| crystal | space group | system | theory | remark | result | experiment |
|---|---|---|---|---|---|---|
| PbSnTe2 | P4/nmm | neutral lead monovacancy (V_Pb), 32-atom supercell, elemental reference states | PET-OMat-S (machine-learned potential) | - | formation enthalpy 1.1 eV | - |
| NiPdSi2 (010) surface | Pmc21 | t_film = 5.8 Å | PET-OMat-S (machine-learned potential) | - | surface formation energy 1.5 J/m^2 | - |
| Mn4V3TiB4 | Amm2 | - | DFT (PBEsol) | - | cell volume per atom 10 Å3/atom | - |
| anatase-type SnO2 | I41/amd | (100) surface, 4.0 Å film | HSE06@PBE | - | theoretical lowest direct bandgap 3.633 eV | bulk SnO2 (tetragonal, P42/mnm): band gap 3.6 eV |
| NaLaNi2O4 | Amm2 | (010) surface, 3.6 Å film | DFT (PBE) | - | mean distance to the closest neighbouring atom 1.970 Å; distance between the top and bottom atomic planes of the slab 5.203 Å; minimum nearest-neighbour distance 1.850 Å | - |
| PdTiSi2 (010) surface | Pmc21 | t_film = 14.3 Å | DFT (PBE) | - | DOS within ~0.2 eV of EF 0.588 states/eV per atom | - |
| Al2In4As5Sb | Cm | neutral antimony-on-arsenic antisite (Sb_As) (site 4 of 5), periodic cell with 36 atoms | HSE06 hybrid DFT | - | theoretical max. energy gap near EF 0.988 eV; theoretical energy gap between occupied and unoccupied states 0.988 eV | - |
| Hf5CN4 | R-3m | neutral nitrogen monovacancy (V_N) (site 1 of 2), 30-atom supercell, elemental reference states | PW91 | doubtful: it includes the strain energy of another functional's geometry | formation enthalpy 3.6 eV | - |
| monoclinic lithium metazirconate (010) surface | - | t_film = 13.6 Å | r2SCAN meta-GGA | - | electron affinity χ 2.2 eV | - |
| ordered Zn0.5Hg0.5Te (11-20) surface | R3m | t_film = 6.8 Å | PET-OMAD-S+D3(BJ) (machine-learned potential) | - | surface formation energy 0.5 J/m^2 | - |
| ZnCdMgO3 | Cm | - | DFT-LDA | - | theoretical bandgap energy 0.7 eV | - |
| Sn3Ge2Si | P3m1 | - | DFT (PBE) | - | C33 99.41 GPa; C44 28.12 GPa | - |